First-principles data

TlPb$_{4}$Sb$_{3}$O$_{13}$ (space group R3m, no. 160) | r2SCAN | nearest neighbours (Sb–O): 1.95 Å | nearest neighbours (Tl–O): 2.24 Å | nearest neighbours (Pb–O): 2.27 Å